LAK on r²SCAN geometries gives a Ga atom (bonded to 4 O; 3.63 Å from the defect) at interstitial H (charge -1; as a hydroxyl; nearest metals Zn at 2.5 Å, In at 2.5 Å, In at 2.7 Å, Zn at 2.7 Å and Zn at 2.8 Å) in InGaZnO₄ quenched into the amorphous state at 270 K ps⁻¹ (remark: such values missed their lab check; a learned potential made the glass; the structure isn't a minimum in HSE06; it may ionize in a larger cell; metals trap two of the electrons, and in HSE06 such forms are almost never as stable as charge +1; includes a lasting rearrangement of the glass) a quadrupole coupling C_Q of ⁷¹Ga of 16.0 MHz.